At the EAM (force field) level, Ni2Cu3Ag3Al2 in #6 shows a bulk modulus of 113 GPa. According to PET-MAD-S 1.6 (machine-learned potential), PtAgBi6 in #148 (remark: doubtful: it relaxed to a cell whose proportions differ from the given one's by over 8%) has a bulk modulus of 50 GPa. According to DFT (PBEsol), MoCo2Al in #225 has a bulk modulus of 218 GPa. At the DFT (PBEsol) level, BaIr2 in #212 shows a bulk modulus of 106 GPa. At the DFT (PBEsol) level, HgZn3SeTe3 in #160 shows a bulk modulus of 50 GPa. According to SevenNet-0 (machine-learned potential), Sr2Cu3Ga4Ge in #115 has a bulk modulus of 57 GPa. According to PET-OMat-S (machine-learned potential), Ba4CoNi3Ga8 in #8 has a bulk modulus of 45 GPa. At the rVV10 level, HfZrV2S8 in #12 shows a bulk modulus of 42 GPa. According to DFT (PBEsol), Nb3W6TaMo2 in #71 has a bulk modulus of 272 GPa. At the DFT (r2SCAN) level, Ba3Sr3Ge2O2 in #166 shows a bulk modulus of 46 GPa. At the PET-OMAD-S (machine-learned potential) level, Ag3In2GaSe6 in #12 shows a bulk modulus of 70 GPa. At the DFT (PBEsol) level, Al2Ti2GeO9 in #12 shows a bulk modulus of 153 GPa. According to DFT (PBEsol), Sc4Al3N7 in R3m has a bulk modulus of 229 GPa. At the PET-OMat-S (machine-learned potential) level, CaZnPtGe2 in #119 shows a bulk modulus of 76 GPa. At the AFQMC level, Be2C in Fm-3m shows a bulk modulus of 209 GPa. According to r2SCAN+rVV10, MnPt2O6 in #162 has a bulk modulus of 88 GPa. According to MEAM (force field), PtCu6 in I4/mmm (remark: doubtful: it relaxed to a cell whose proportions differ from the given one's by over 8%) has a bulk modulus of 155 GPa. At the EAM (force field) level, TaPt4 in #87 shows a bulk modulus of 206 GPa. At the PET-OMat-S (machine-learned potential) level, Y6AuAg5 in #10 shows a bulk modulus of 66 GPa. At the PET-MAD-S 1.6 (machine-learned potential) level, TiTa2Ru4Al in #166 shows a bulk modulus of 187 GPa. At the PET-OMat-S (machine-learned potential) level, Cr2Pd6Ni in #69 (remark: not the ground state) shows a bulk modulus of 136 GPa. At the DFT (PBEsol) level, BaSr5O6 in C2/m shows a bulk modulus of 91 GPa. At the DFT (PBEsol) level, MgSc4AgZn2 in #166 shows a bulk modulus of 75 GPa. According to DFT (r2SCAN), BaPbRhGe2 in #42 has a bulk modulus of 76 GPa.